First-principles data

grain boundary diffusion of H along the Σ7 (321)[-111] symmetric tilt boundary in fcc Rh | RPBE (remark: the same calculation in r2SCAN missed its lab check) | Em of interstitial H along [-111] 0.13 eV | Em of interstitial H along [1-45] 0.23 eV